Relaxed structures from a DFT study of Cl substituting for Co at the coincidence interface of B20 CoSi(001) with Ru(0001)

They can include metastable forms and reference structures, such as a clean host or a free molecule. Learned potentials proposed many of the starting structures, and made any amorphous part.

A periodic cell (ClCo59Ru60Si60), relaxed in r2SCAN with the first 35 atoms held:
180
Lattice="8.7644 4.3822 0 -4.3822 8.7644 0 -0.4454 -0.5317 22.0139" pbc="T T T"
Ru 6.152 5.039 18.235
Ru -1.704 7.624 18.247
Ru 2.967 8.652 18.239
Ru 4.85 10.353 18.237
Ru 2.068 1.656 18.336
Ru 1.381 4.234 18.259
Ru 0.808 6.862 18.334
Ru 5.459 7.745 18.303
Ru 2.334 11.246 18.254
Ru 4.05 3.344 18.369
Ru -1.215 5.095 18.37
Ru 0.221 9.456 18.442
Ru -0.606 2.473 18.492
Ru -0.081 -0.174 18.567
Ru 3.491 5.972 18.563
Si 1.518 5.778 20.31
Si -2.846 5.906 20.283
Si 5.727 5.969 20.322
Co 2.265 7.986 20.345
Si 1.44 10.272 20.301
Co 2.367 3.61 20.377
Co -2.054 3.701 20.404
Co 6.685 3.731 20.366
Co -2.191 8.228 20.38
Si 1.256 1.531 20.461
Si 0.102 3.701 20.8
Si 4.454 8.05 20.829
Si 0.047 8.065 20.764
Si 4.497 3.641 21.019
Co -0.761 5.935 21.112
Si -4.341 8.024 21.062
Co 3.595 10.253 21.07
Co -0.853 1.538 21.203
Co 3.602 5.895 21.247
Co -0.76 10.262 21.161
Co 1.806 5.439 0.414
Co -2.587 5.496 0.394
Co 6.182 5.488 0.445
Co 1.809 9.834 0.39
Co 1.784 1.108 0.492
Si 2.696 3.309 0.503
Si -1.692 7.725 0.452
Si 2.665 7.69 0.484
Si 7.049 7.736 0.494
Si 2.692 12.081 0.461
Si -0.334 5.517 1.226
Si 4.048 9.889 1.225
Si -0.355 1.146 1.284
Co 4.941 3.262 1.332
Si 4.055 5.51 1.301
Co -3.85 7.651 1.321
Co 0.54 7.65 1.329
Si -0.321 9.879 1.25
Co 0.546 3.285 1.359
Co 4.931 7.668 1.357
Co -1.661 4.22 2.606
Co 2.723 4.202 2.619
Co 7.103 4.195 2.599
Si -2.528 6.347 2.634
Si 1.843 6.335 2.65
Co -1.656 8.579 2.603
Co 2.718 8.585 2.594
Si 1.855 10.714 2.64
Si 1.852 1.966 2.673
Si 6.23 6.346 2.663
Co -0.397 2.012 3.519
Co 3.996 2.008 3.514
Si 4.866 4.146 3.467
Si 0.476 4.159 3.472
Co -0.394 6.391 3.509
Co 3.984 6.388 3.522
Si -3.899 8.535 3.454
Si 0.481 8.532 3.456
Si 4.856 8.544 3.462
Co 3.989 10.777 3.5
Co 1.794 1.094 4.786
Si -1.717 3.33 4.827
Si 2.667 3.331 4.847
Co -2.587 5.484 4.783
Co 1.79 5.479 4.803
Co 6.175 5.473 4.787
Si -1.713 7.717 4.825
Si 2.659 7.708 4.823
Co 1.796 9.859 4.784
Si 2.669 12.102 4.83
Si -0.341 1.143 5.647
Si -0.34 9.917 5.648
Si 4.037 9.924 5.637
Co 0.527 3.279 5.703
Co 4.899 3.295 5.702
Si -0.348 5.53 5.651
Si 4.032 5.515 5.657
Co -3.858 7.674 5.687
Co 0.526 7.655 5.701
Co 4.91 7.652 5.684
Co -1.653 4.205 6.947
Co -1.653 8.607 6.935
Co 2.708 8.609 6.941
Co 2.736 4.199 6.98
Co 7.12 4.218 6.958
Si -2.523 6.393 7.024
Si 1.863 10.785 6.995
Si 1.852 1.964 7.06
Si 1.831 6.333 7.07
Si 6.223 6.31 7.05
Si 4.926 8.554 7.734
Si 0.454 4.147 7.813
Si -3.889 8.548 7.829
Si 0.446 8.57 7.804
Co -0.383 1.983 7.879
Co 3.962 2.013 7.908
Si 4.874 4.133 7.88
Co 3.984 6.368 7.885
Co 3.97 10.81 7.872
Co -0.429 6.439 7.953
Co -2.636 5.458 9.07
Si 2.978 8.049 9.085
Co 1.824 9.937 9.069
Co 1.92 1.001 9.207
Si -1.74 3.25 9.231
Co 1.796 5.297 9.159
Co 6.25 5.391 9.241
Si 2.65 3.187 9.553
Si -1.563 7.653 9.676
Si 2.723 12.071 9.651
Co -3.763 7.655 9.906
Si -0.189 1.082 10.02
Co 4.865 3.196 10.007
Co 0.413 3.324 9.981
Si -0.675 5.29 10.034
Si 4.095 5.497 9.988
Co 4.954 7.677 9.979
Si -0.187 9.737 10.05
Si 4.052 9.963 10.104
Cl 1.459 7.086 10.234
Ru -1.72 3.576 11.798
Ru 2.989 4.422 11.751
Ru -2.303 6.25 11.802
Ru -0.255 7.994 11.876
Ru -2.889 8.861 11.969
Ru 1.861 9.757 11.956
Ru 3.825 11.52 12.039
Ru 3.491 1.893 12.064
Ru 0.976 2.649 12.147
Ru 5.674 3.646 12.146
Ru 0.399 5.283 12.093
Ru 7.588 5.356 12.101
Ru 5.064 6.233 12.09
Ru 4.44 8.81 12.131
Ru 2.446 7.066 12.227
Ru -1.77 7.688 14.022
Ru -0.006 -0.161 14.126
Ru -0.623 2.464 14.115
Ru 4.052 3.345 14.127
Ru -1.227 5.059 14.058
Ru 2.876 8.595 14.148
Ru 0.256 9.457 14.064
Ru 4.956 10.37 14.11
Ru 2.301 11.192 14.132
Ru 2.049 1.54 14.226
Ru 1.485 4.169 14.179
Ru 3.522 5.903 14.185
Ru 0.824 6.826 14.152
Ru 5.571 7.692 14.172
Ru 6.109 5.099 14.259
Ru 3.619 1.847 16.247
Ru 5.599 3.574 16.227
Ru 0.316 5.371 16.21
Ru -2.25 6.215 16.19
Ru -0.234 8.008 16.182
Ru 4.466 8.868 16.174
Ru 1.783 9.718 16.227
Ru 3.859 11.541 16.189
Ru -1.023 0.995 16.279
Ru 0.912 2.718 16.271
Ru -1.674 3.601 16.268
Ru 3.006 4.49 16.288
Ru 4.998 6.25 16.276
Ru 2.412 7.092 16.281
Ru -2.842 8.82 16.272

A periodic cell (ClCo59Ru60Si60), relaxed in r2SCAN with the first 35 atoms held:
180
Lattice="8.7644 4.3822 0 -4.3822 8.7644 0 -0.4454 -0.5317 22.0139" pbc="T T T"
Ru 6.152 5.039 18.235
Ru -1.704 7.624 18.247
Ru 2.967 8.652 18.239
Ru 4.85 10.353 18.237
Ru 2.068 1.656 18.336
Ru 1.381 4.234 18.259
Ru 0.808 6.862 18.334
Ru 5.459 7.745 18.303
Ru 2.334 11.246 18.254
Ru 4.05 3.344 18.369
Ru -1.215 5.095 18.37
Ru 0.221 9.456 18.442
Ru -0.606 2.473 18.492
Ru -0.081 -0.174 18.567
Ru 3.491 5.972 18.563
Si 1.518 5.778 20.31
Si -2.846 5.906 20.283
Si 5.727 5.969 20.322
Co 2.265 7.986 20.345
Si 1.44 10.272 20.301
Co 2.367 3.61 20.377
Co -2.054 3.701 20.404
Co 6.685 3.731 20.366
Co -2.191 8.228 20.38
Si 1.256 1.531 20.461
Si 0.102 3.701 20.8
Si 4.454 8.05 20.829
Si 0.047 8.065 20.764
Si 4.497 3.641 21.019
Co -0.761 5.935 21.112
Si -4.341 8.024 21.062
Co 3.595 10.253 21.07
Co -0.853 1.538 21.203
Co 3.602 5.895 21.247
Co -0.76 10.262 21.161
Co 1.808 5.447 0.414
Co -2.586 5.504 0.393
Co 6.183 5.495 0.446
Co 1.812 9.842 0.39
Co 1.786 1.116 0.492
Si 2.699 3.317 0.502
Si -1.689 7.733 0.451
Si 2.67 7.699 0.484
Si 7.051 7.744 0.494
Si 2.695 12.091 0.462
Si -0.33 5.53 1.225
Si 4.05 9.903 1.226
Si -0.354 1.16 1.285
Co 4.943 3.277 1.332
Si 4.059 5.524 1.302
Co -3.849 7.667 1.321
Co 0.543 7.666 1.328
Si -0.317 9.893 1.25
Co 0.548 3.298 1.356
Co 4.932 7.683 1.355
Co -1.658 4.238 2.601
Co 2.728 4.219 2.615
Co 7.104 4.215 2.601
Si -2.525 6.365 2.63
Si 1.85 6.357 2.647
Co -1.652 8.599 2.599
Co 2.721 8.607 2.594
Si 1.857 10.734 2.641
Si 1.856 1.985 2.67
Si 6.233 6.366 2.664
Co -0.395 2.039 3.52
Co 4 2.034 3.509
Si 0.482 4.182 3.466
Si 4.871 4.173 3.468
Co -0.389 6.413 3.501
Co 3.989 6.417 3.52
Si -3.896 8.562 3.451
Si 0.488 8.559 3.456
Si 4.857 8.569 3.461
Co 3.989 10.803 3.501
Co 1.803 1.124 4.786
Si -1.714 3.369 4.829
Si 2.673 3.362 4.841
Co -2.588 5.508 4.774
Co 1.801 5.508 4.791
Co 6.181 5.507 4.797
Si -1.702 7.743 4.814
Si 2.669 7.748 4.833
Co 1.798 9.896 4.794
Si 2.67 12.125 4.834
Si -0.335 1.186 5.649
Si -0.338 5.559 5.634
Si -0.333 9.95 5.645
Si 4.034 9.953 5.646
Co 0.531 3.319 5.702
Co 4.905 3.323 5.706
Si 4.035 5.566 5.654
Co -3.849 7.711 5.673
Co 0.54 7.694 5.686
Co 4.902 7.711 5.696
Co -1.651 4.25 6.95
Co -1.629 8.633 6.928
Si 1.877 2.023 7.044
Co 2.73 4.247 6.966
Co 7.095 4.276 6.968
Si -2.538 6.393 6.994
Si 6.245 6.43 7.015
Co 2.725 8.635 6.962
Si 1.845 6.386 7.072
Si 1.833 10.778 7.054
Si 0.507 4.228 7.823
Si 4.828 4.243 7.822
Co -0.412 6.426 7.829
Si 0.47 8.547 7.81
Si -3.787 8.611 7.757
Si 4.84 8.592 7.826
Co -0.352 2.058 7.888
Co 3.955 2.09 7.943
Co 3.978 6.456 7.879
Co 3.97 10.841 7.871
Si 7.401 3.775 9.126
Co -2.602 5.518 9.082
Co 6.167 5.619 9.127
Co 1.784 9.777 9.128
Co 1.907 1.061 9.182
Si -1.692 3.397 9.248
Co 1.865 5.466 9.204
Si -1.664 7.659 9.412
Si 2.749 7.753 9.395
Si 2.718 3.263 9.609
Co 0.587 7.539 9.93
Co -3.802 7.733 9.947
Co 0.474 3.475 9.983
Si -0.532 5.509 9.965
Si 4.012 5.655 10.044
Co 4.967 7.754 10.005
Si -0.361 9.593 10.05
Si -0.144 1.298 10.102
Si 4.041 9.965 10.05
Cl 5.786 2.882 10.164
Ru -1.679 3.557 11.819
Ru 2.966 4.397 11.769
Ru -2.287 6.244 11.846
Ru 2.405 7.083 11.89
Ru 0.467 5.321 12.023
Ru -2.863 8.835 12.004
Ru 1.884 9.691 11.972
Ru 3.497 1.842 12.08
Ru 7.588 5.29 12.103
Ru 5.13 6.168 12.059
Ru -0.242 7.989 12.111
Ru 4.477 8.821 12.132
Ru 3.901 11.432 12.11
Ru 0.954 2.634 12.15
Ru 5.627 3.572 12.282
Ru -1.198 5.04 14.041
Ru -0.006 -0.177 14.147
Ru -0.639 2.439 14.111
Ru 3.468 5.932 14.104
Ru 0.87 6.818 14.116
Ru -1.809 7.674 14.104
Ru 2.872 8.528 14.075
Ru 0.261 9.482 14.108
Ru 4.964 10.344 14.128
Ru 2.035 1.529 14.234
Ru 3.978 3.335 14.168
Ru 1.463 4.178 14.162
Ru 5.579 7.672 14.156
Ru 2.342 11.148 14.175
Ru 6.106 5.082 14.258
Ru 5.591 3.563 16.226
Ru 0.323 5.368 16.203
Ru -2.244 6.19 16.204
Ru -0.216 7.993 16.184
Ru 4.456 8.848 16.168
Ru 1.805 9.693 16.223
Ru 3.871 11.537 16.215
Ru 3.608 1.844 16.26
Ru 0.907 2.716 16.265
Ru -1.671 3.593 16.264
Ru 3.004 4.507 16.281
Ru 7.74 5.37 16.288
Ru 4.983 6.244 16.26
Ru 2.416 7.086 16.266
Ru -2.846 8.817 16.284

A periodic cell (ClCo59Ru60Si60), relaxed in r2SCAN with the first 35 atoms held:
180
Lattice="8.7644 4.3822 0 -4.3822 8.7644 0 -0.4454 -0.5317 22.0139" pbc="T T T"
Ru 6.152 5.039 18.235
Ru -1.704 7.624 18.247
Ru 2.967 8.652 18.239
Ru 4.85 10.353 18.237
Ru 2.068 1.656 18.336
Ru 1.381 4.234 18.259
Ru 0.808 6.862 18.334
Ru 5.459 7.745 18.303
Ru 2.334 11.246 18.254
Ru 4.05 3.344 18.369
Ru -1.215 5.095 18.37
Ru 0.221 9.456 18.442
Ru -0.606 2.473 18.492
Ru -0.081 -0.174 18.567
Ru 3.491 5.972 18.563
Si 1.518 5.778 20.31
Si -2.846 5.906 20.283
Si 5.727 5.969 20.322
Co 2.265 7.986 20.345
Si 1.44 10.272 20.301
Co 2.367 3.61 20.377
Co -2.054 3.701 20.404
Co 6.685 3.731 20.366
Co -2.191 8.228 20.38
Si 1.256 1.531 20.461
Si 0.102 3.701 20.8
Si 4.454 8.05 20.829
Si 0.047 8.065 20.764
Si 4.497 3.641 21.019
Co -0.761 5.935 21.112
Si -4.341 8.024 21.062
Co 3.595 10.253 21.07
Co -0.853 1.538 21.203
Co 3.602 5.895 21.247
Co -0.76 10.262 21.161
Co 1.795 5.419 0.41
Co -2.599 5.476 0.392
Co 6.173 5.469 0.444
Si -1.706 7.701 0.45
Co 1.796 9.812 0.387
Co 1.774 1.089 0.49
Si 2.684 3.286 0.5
Si 2.649 7.666 0.481
Si 7.033 7.714 0.492
Si 2.679 12.057 0.457
Si -0.352 5.48 1.222
Si -0.338 9.842 1.246
Si 4.031 9.851 1.222
Si -0.372 1.11 1.279
Co 4.928 3.225 1.327
Si 4.039 5.474 1.296
Co 0.526 7.612 1.327
Co 4.902 11.996 1.315
Co 0.532 3.249 1.353
Co 4.916 7.631 1.355
Co 7.082 4.145 2.595
Co -1.685 4.168 2.607
Co 2.7 4.153 2.615
Si -2.555 6.292 2.636
Si 1.819 6.285 2.65
Co -1.68 8.53 2.602
Co 2.696 8.535 2.594
Si 1.829 10.659 2.638
Si 1.826 1.915 2.671
Si 6.206 6.296 2.663
Si -3.927 8.467 3.448
Co -0.425 1.948 3.518
Co 3.971 1.943 3.513
Si 0.445 4.095 3.466
Si 4.838 4.081 3.461
Co -0.42 6.321 3.509
Co 3.958 6.324 3.523
Si 0.452 8.466 3.455
Si 4.828 8.473 3.466
Co 3.965 10.702 3.498
Co 1.759 1.019 4.78
Si 2.634 3.25 4.831
Si -1.759 3.251 4.835
Co -2.621 5.397 4.785
Co 1.76 5.399 4.794
Co 6.138 5.397 4.778
Si -1.749 7.632 4.814
Si 2.63 7.637 4.826
Co 1.763 9.777 4.778
Si 2.63 12.008 4.811
Si -0.384 1.044 5.627
Si -0.398 5.44 5.65
Si -0.375 9.817 5.643
Si 3.998 9.813 5.642
Co 0.484 3.191 5.686
Co 4.875 3.192 5.692
Si 4.001 5.427 5.652
Co -3.889 7.557 5.659
Co 0.487 7.572 5.689
Co 4.868 7.564 5.7
Co 7.069 4.105 6.915
Co -1.684 8.484 6.922
Si 1.796 1.84 7.029
Co -1.72 4.09 6.972
Co 2.665 4.113 6.968
Si 1.808 6.282 7.024
Co 2.684 8.49 6.958
Si 1.806 10.633 7.033
Si 6.172 6.216 7.054
Si -2.588 6.252 7.052
Si 4.911 4.026 7.825
Si 0.397 4.08 7.773
Si -3.967 8.367 7.765
Si 0.412 8.402 7.838
Si 4.807 8.423 7.826
Co -0.472 1.879 7.881
Co 3.921 1.868 7.899
Co -0.477 6.286 7.89
Co 3.962 6.257 7.887
Co 3.917 10.649 7.869
Si 2.862 3.528 9.119
Co -2.628 5.303 9.143
Co 1.704 5.404 9.107
Co -2.614 9.516 9.093
Co 1.778 9.7 9.118
Si -1.776 3.11 9.303
Co 6.157 5.244 9.261
Si 2.687 7.615 9.287
Si -1.665 7.515 9.673
Si 2.572 11.788 9.808
Si -0.431 0.635 9.925
Co -3.855 7.418 9.887
Co 4.743 3.094 10.03
Si -0.53 5.313 10.003
Co 0.583 7.44 9.963
Co 4.858 7.58 9.999
Si -0.333 9.627 10.043
Si 3.935 9.731 10.035
Cl 1.243 2.576 10.092
Si 3.98 5.492 10.103
Ru -1.706 3.696 11.643
Ru -2.298 6.293 11.897
Ru 2.433 7.167 11.896
Ru -2.831 8.882 11.927
Ru 1.869 9.792 11.879
Ru 3.037 4.465 11.979
Ru 0.507 5.406 12.038
Ru 3.589 1.893 12.129
Ru 5.686 3.681 12.14
Ru 7.632 5.457 12.082
Ru 5.146 6.263 12.107
Ru -0.221 8.061 12.106
Ru 4.511 8.868 12.127
Ru 3.864 11.557 12.059
Ru 0.999 2.765 12.274
Ru 0.005 -0.111 14.108
Ru -1.178 5.087 14.07
Ru 3.486 5.992 14.106
Ru 0.885 6.871 14.129
Ru -1.798 7.724 14.084
Ru 2.886 8.595 14.059
Ru 0.29 9.52 14.123
Ru 4.954 10.401 14.119
Ru 2.326 11.222 14.125
Ru 2.067 1.565 14.211
Ru -0.654 2.51 14.164
Ru 4.074 3.386 14.17
Ru 1.486 4.27 14.205
Ru 6.144 5.124 14.25
Ru 5.602 7.724 14.186
Ru 5.617 3.589 16.222
Ru 0.328 5.404 16.22
Ru -2.247 6.225 16.196
Ru -0.212 8.023 16.193
Ru 4.455 8.883 16.165
Ru 1.826 9.729 16.215
Ru 3.868 11.569 16.198
Ru -1.014 1.013 16.288
Ru 3.621 1.872 16.259
Ru 0.921 2.737 16.274
Ru -1.665 3.63 16.277
Ru 3.025 4.533 16.294
Ru 4.998 6.266 16.261
Ru 2.424 7.121 16.259
Ru -2.838 8.844 16.269

A periodic cell (ClCo59Ru60Si60), relaxed in r2SCAN with the first 35 atoms held:
180
Lattice="8.7644 4.3822 0 -4.3822 8.7644 0 -0.4454 -0.5317 22.0139" pbc="T T T"
Ru 6.152 5.039 18.235
Ru -1.704 7.624 18.247
Ru 2.967 8.652 18.239
Ru 4.85 10.353 18.237
Ru 2.068 1.656 18.336
Ru 1.381 4.234 18.259
Ru 0.808 6.862 18.334
Ru 5.459 7.745 18.303
Ru 2.334 11.246 18.254
Ru 4.05 3.344 18.369
Ru -1.215 5.095 18.37
Ru 0.221 9.456 18.442
Ru -0.606 2.473 18.492
Ru -0.081 -0.174 18.567
Ru 3.491 5.972 18.563
Si 1.518 5.778 20.31
Si -2.846 5.906 20.283
Si 5.727 5.969 20.322
Co 2.265 7.986 20.345
Si 1.44 10.272 20.301
Co 2.367 3.61 20.377
Co -2.054 3.701 20.404
Co 6.685 3.731 20.366
Co -2.191 8.228 20.38
Si 1.256 1.531 20.461
Si 0.102 3.701 20.8
Si 4.454 8.05 20.829
Si 0.047 8.065 20.764
Si 4.497 3.641 21.019
Co -0.761 5.935 21.112
Si -4.341 8.024 21.062
Co 3.595 10.253 21.07
Co -0.853 1.538 21.203
Co 3.602 5.895 21.247
Co -0.76 10.262 21.161
Co 1.805 5.438 0.412
Co -2.587 5.495 0.391
Co 6.182 5.487 0.444
Si -1.693 7.723 0.449
Co 1.809 9.832 0.387
Co 1.783 1.108 0.49
Si 2.696 3.308 0.502
Si 2.665 7.688 0.482
Si 7.048 7.735 0.494
Si 2.692 12.081 0.459
Si -0.335 5.513 1.225
Si -0.322 9.877 1.247
Si 4.049 9.886 1.222
Si -0.357 1.147 1.284
Co 4.941 3.261 1.329
Si 4.056 5.508 1.3
Co 0.54 7.647 1.325
Co -3.851 7.651 1.318
Co 0.544 3.283 1.357
Co 4.932 7.664 1.354
Co -1.662 4.213 2.605
Co 2.722 4.2 2.615
Co 7.102 4.193 2.595
Si -2.53 6.342 2.628
Si 1.843 6.332 2.647
Co -1.66 8.578 2.596
Co 2.722 8.58 2.588
Si 1.855 10.71 2.631
Si 1.848 1.966 2.67
Si 6.232 6.344 2.666
Si 0.476 8.528 3.447
Co -0.399 2.013 3.525
Co 3.992 2.007 3.504
Si 4.866 4.142 3.466
Si 0.471 4.154 3.47
Co -0.397 6.386 3.503
Co 3.986 6.384 3.52
Si -3.904 8.535 3.451
Si 4.859 8.532 3.462
Co 3.988 10.771 3.492
Co 1.784 1.098 4.781
Si -1.725 3.32 4.849
Si 2.668 3.33 4.844
Co -2.586 5.477 4.771
Co 1.787 5.47 4.794
Co 6.176 5.467 4.79
Si -1.721 7.715 4.811
Si 2.665 7.702 4.821
Co 1.799 9.847 4.762
Si 2.669 12.095 4.82
Si -0.361 5.53 5.648
Si -0.345 9.912 5.63
Si 4.045 9.894 5.613
Si -0.351 1.155 5.67
Co 0.518 3.281 5.712
Co 4.906 3.284 5.699
Si 4.035 5.51 5.652
Co 4.913 7.639 5.698
Co -3.865 7.682 5.678
Co 0.523 7.661 5.679
Co -1.656 8.607 6.905
Co 2.729 8.573 6.935
Si 1.855 1.968 7.037
Co -1.676 4.21 6.963
Co 2.721 4.205 6.981
Co 7.081 4.212 6.969
Si -2.535 6.379 7.009
Si 1.829 6.355 7.033
Si 1.834 10.699 6.963
Si 6.199 6.305 7.133
Si 0.458 4.179 7.804
Si 0.441 8.517 7.813
Si 4.862 8.524 7.819
Si -3.912 8.58 7.815
Co 4.017 10.737 7.786
Co -0.4 2.021 7.948
Co 3.973 2.004 7.891
Si 4.875 4.189 7.864
Co -0.45 6.427 7.864
Co 4 6.363 7.891
Co 1.97 0.988 9.148
Co -2.632 5.509 9.116
Co 1.734 5.478 9.118
Co 1.812 9.833 9.067
Si 2.674 11.96 9.057
Si 2.706 7.792 9.238
Si -1.73 3.368 9.275
Si 2.68 3.335 9.39
Si -1.681 7.659 9.713
Co 0.613 7.568 9.941
Co -3.931 7.703 9.895
Co 4.897 3.157 9.961
Co 0.483 3.447 9.986
Si -0.542 5.485 9.963
Si 3.764 5.763 10.044
Co 4.876 7.761 9.994
Si -0.233 9.71 10.034
Si 0.065 1.246 10.147
Si 3.945 9.952 10.063
Cl 6.193 4.957 10.438
Ru 2.981 4.37 11.713
Ru -1.693 3.593 11.798
Ru -2.287 6.245 11.857
Ru 2.405 7.121 11.894
Ru -2.843 8.857 11.94
Ru 1.867 9.744 11.887
Ru 0.466 5.331 12.023
Ru 3.54 1.868 12.091
Ru 5.041 6.247 12.094
Ru -0.247 8.011 12.101
Ru 4.475 8.854 12.133
Ru 3.867 11.466 12.094
Ru 0.957 2.663 12.179
Ru 7.692 5.343 12.153
Ru 5.614 3.575 12.259
Ru -0.631 2.475 14.143
Ru -1.195 5.063 14.055
Ru 3.449 5.947 14.123
Ru 0.873 6.833 14.109
Ru -1.805 7.689 14.105
Ru 2.868 8.553 14.071
Ru 0.272 9.491 14.105
Ru 4.956 10.371 14.131
Ru 0.021 -0.178 14.161
Ru 2.045 1.538 14.219
Ru 4.002 3.354 14.169
Ru 1.476 4.196 14.172
Ru 5.58 7.693 14.163
Ru 2.341 11.162 14.158
Ru 6.117 5.098 14.267
Ru 5.596 3.57 16.225
Ru 0.327 5.378 16.208
Ru -2.248 6.2 16.204
Ru -0.216 8 16.183
Ru 4.454 8.86 16.165
Ru 1.809 9.705 16.217
Ru 3.868 11.544 16.221
Ru -1.018 0.994 16.288
Ru 3.61 1.853 16.255
Ru 0.914 2.725 16.272
Ru -1.674 3.606 16.277
Ru 3.003 4.513 16.288
Ru 4.981 6.256 16.262
Ru 2.411 7.1 16.264
Ru -2.838 8.827 16.28

A periodic cell (ClCo59Ru60Si60), relaxed in r2SCAN with the first 35 atoms held:
180
Lattice="8.7644 4.3822 0 -4.3822 8.7644 0 -0.4454 -0.5317 22.0139" pbc="T T T"
Ru 6.152 5.039 18.235
Ru -1.704 7.624 18.247
Ru 2.967 8.652 18.239
Ru 4.85 10.353 18.237
Ru 2.068 1.656 18.336
Ru 1.381 4.234 18.259
Ru 0.808 6.862 18.334
Ru 5.459 7.745 18.303
Ru 2.334 11.246 18.254
Ru 4.05 3.344 18.369
Ru -1.215 5.095 18.37
Ru 0.221 9.456 18.442
Ru -0.606 2.473 18.492
Ru -0.081 -0.174 18.567
Ru 3.491 5.972 18.563
Si 1.518 5.778 20.31
Si -2.846 5.906 20.283
Si 5.727 5.969 20.322
Co 2.265 7.986 20.345
Si 1.44 10.272 20.301
Co 2.367 3.61 20.377
Co -2.054 3.701 20.404
Co 6.685 3.731 20.366
Co -2.191 8.228 20.38
Si 1.256 1.531 20.461
Si 0.102 3.701 20.8
Si 4.454 8.05 20.829
Si 0.047 8.065 20.764
Si 4.497 3.641 21.019
Co -0.761 5.935 21.112
Si -4.341 8.024 21.062
Co 3.595 10.253 21.07
Co -0.853 1.538 21.203
Co 3.602 5.895 21.247
Co -0.76 10.262 21.161
Co 1.802 5.448 0.413
Co -2.591 5.505 0.394
Co 6.179 5.497 0.447
Co 1.806 9.843 0.391
Co 1.78 1.117 0.492
Si 2.693 3.317 0.501
Si -1.696 7.733 0.452
Si 2.665 7.699 0.482
Si 7.046 7.745 0.496
Si 2.69 12.092 0.462
Si -0.34 5.531 1.227
Si 4.045 9.905 1.225
Si -0.36 1.162 1.287
Co 4.936 3.279 1.332
Si 4.053 5.525 1.302
Co -3.857 7.669 1.322
Co 0.535 7.668 1.326
Si -0.326 9.895 1.25
Co 0.538 3.301 1.355
Co 4.926 7.685 1.357
Co -1.674 4.242 2.607
Co 2.717 4.223 2.612
Co 7.094 4.217 2.6
Si -2.542 6.367 2.634
Si 1.839 6.358 2.644
Co -1.67 8.601 2.601
Co 2.714 8.608 2.59
Si 1.85 10.737 2.639
Si 1.841 1.988 2.67
Si 6.224 6.369 2.667
Si 0.473 8.563 3.446
Co -0.41 2.044 3.526
Co 3.986 2.04 3.507
Si 0.465 4.187 3.464
Si 4.862 4.176 3.468
Co -0.409 6.418 3.503
Co 3.98 6.417 3.518
Si -3.913 8.564 3.456
Si 4.848 8.57 3.467
Co 3.979 10.807 3.503
Co 1.775 1.13 4.788
Si -1.737 3.368 4.845
Si 2.663 3.372 4.838
Co -2.614 5.517 4.795
Co 1.788 5.508 4.785
Co 6.166 5.512 4.798
Si -1.738 7.744 4.816
Si 2.664 7.747 4.817
Co 1.789 9.897 4.78
Si 2.655 12.137 4.839
Si -0.371 5.561 5.631
Si -0.351 9.957 5.631
Si 4.018 9.961 5.649
Si -0.364 1.194 5.662
Co 0.507 3.34 5.695
Co 4.891 3.333 5.705
Si 4.034 5.557 5.656
Co -3.886 7.717 5.704
Co 0.523 7.698 5.657
Co 4.897 7.697 5.712
Co 2.727 8.635 6.937
Co -1.701 8.663 6.921
Si 1.838 2.053 7.004
Co -1.698 4.255 6.97
Co 2.73 4.252 6.982
Co 7.08 4.267 6.971
Si -2.603 6.402 7.045
Si 1.846 6.388 7.02
Si 1.846 10.81 7.022
Si 6.205 6.373 7.094
Si 0.53 8.593 7.715
Si 0.467 4.254 7.807
Co -0.438 6.44 7.806
Si -3.978 8.639 7.843
Si 4.814 8.578 7.832
Co 3.96 2.044 7.877
Co -0.417 2.109 7.892
Si 4.878 4.182 7.896
Co 3.991 6.411 7.879
Co 3.916 10.896 7.956
Si -1.461 8.007 9.037
Co 1.791 1.205 9.11
Co -2.678 5.477 9.135
Co 1.821 5.534 9.148
Co 1.776 9.857 9.077
Si -1.734 3.378 9.303
Co 6.239 5.427 9.318
Si 2.686 7.719 9.292
Si 2.642 3.392 9.366
Si 2.649 12.028 9.768
Si -0.496 5.592 9.944
Co 0.555 7.67 9.907
Co 4.786 3.219 10.005
Co 0.479 3.54 9.99
Si 4.011 5.556 10.025
Co 4.896 7.69 10.001
Si -0.228 1.418 10.071
Si -0.275 9.803 10.052
Si 3.794 9.779 10.058
Cl -3.05 7.321 10.336
Ru -1.695 3.549 11.837
Ru 2.977 4.378 11.779
Ru 1.817 9.683 11.85
Ru 2.401 7.077 11.879
Ru 0.449 5.314 12.048
Ru 3.746 11.477 11.96
Ru 3.513 1.863 12.114
Ru 0.961 2.632 12.145
Ru 5.639 3.621 12.149
Ru 7.598 5.274 12.073
Ru -2.148 6.144 12.059
Ru 5.094 6.197 12.085
Ru -0.242 7.983 12.121
Ru 4.477 8.833 12.127
Ru -2.836 8.883 12.092
Ru -0.013 -0.196 14.137
Ru -0.63 2.432 14.111
Ru 4.048 3.347 14.148
Ru -1.153 4.997 14.11
Ru 3.459 5.932 14.098
Ru 0.876 6.821 14.114
Ru 2.869 8.538 14.056
Ru 0.268 9.473 14.109
Ru 4.944 10.352 14.139
Ru 2.336 11.157 14.1
Ru 2.036 1.536 14.237
Ru 1.478 4.169 14.169
Ru 6.121 5.078 14.244
Ru -1.796 7.67 14.156
Ru 5.575 7.673 14.163
Ru 5.607 3.56 16.215
Ru 0.343 5.369 16.218
Ru -2.249 6.181 16.218
Ru -0.203 7.993 16.191
Ru 4.45 8.848 16.165
Ru 1.815 9.703 16.205
Ru 3.851 11.532 16.202
Ru 3.617 1.849 16.256
Ru 0.909 2.713 16.276
Ru -1.673 3.577 16.283
Ru 3.009 4.501 16.273
Ru 7.743 5.362 16.28
Ru 4.984 6.24 16.256
Ru 2.417 7.093 16.258
Ru -2.854 8.821 16.298
